With r²SCAN+SOC, we obtain for CMoNNb (space group #187) a density of states within about 0.4 eV of the Fermi level of 0.352 states/eV per atom.
Calculations on intermetallic TaWRu<sub>6</sub> (space group #123) with HSE12 yield a density of states within about 0.4 eV of the Fermi level of 0.742 states/eV per atom.